Calculations on a Si atom (bonded to 4 Si at 2.31 to 2.36 Å; 2.4 Å from the defect's centre; 4.8 Å into the Si from the interface) at a Si vacancy (charge +1; spin moment 1 μB; 3.4 Å into the Si from the interface) in a stack of Si(001) with an overlayer of SiO$_2$ (model 3) with HSE06 (remark: one small model of the interface; atoms move off their sites; the defect has rebonded away from its first site) yield a q$_{IAO}$(Si) in the ground state of 0.01 e.